Calculations on Y$_{2}$NiPd$_{3}$Ge$_{4}$ in #115 with r²SCAN yield an average atomic basin volume of yttrium from Bader analysis of 15.8 Å³, an average atomic basin volume of nickel from Bader analysis of 14.7 Å³, an average atomic basin volume of palladium from Bader analysis of 20.4 Å³ and an average atomic basin volume of germanium from Bader analysis of 17.6 Å³.